DFT results

[r2SCAN+rVV10] hexafluoroacetylacetone (enol) adsorbed on bare wurtzite ZnO(10-10), coverage 0.75 per nm², intact (remark: at best metastable, as a reacted form is lower in r2SCAN+rVV10): shortest bond from adsorbate C to surface Zn = 2.11 Å, shortest bond from adsorbate O to surface Zn = 1.99 Å, shortest bond from adsorbate C to surface O = 1.48 Å, shortest hydrogen bond (O-H···O, from the adsorbate's H to the acceptor) = 1.50 Å, largest change in C-C bond length on adsorption = 0.171 Å, largest change in C-O bond length on adsorption = 0.052 Å